First-principles data

* rock salt SrTe: LDA (VWN) average electron effective mass 0.34 m_0